Computed values

Within ωB97X-D3(BJ), gaseous ZrH(iPr)3⁻ (doublet, rearranged, anion of: hydridotriisopropylzirconium) is found to have a minimum internuclear distance r_min(Zr–H) of 1.981 Å and a minimum internuclear distance r_min(Zr–C) of 2.283 Å.